Lu4ScGaAl2O12 in No. 146; PBEsol (remark: doubtful: the cell and its end members may not have kept one structure); energy of mixing from Lu2GaAlO6 and Lu2ScAlO6 in the R3 structure 2.015 meV/atom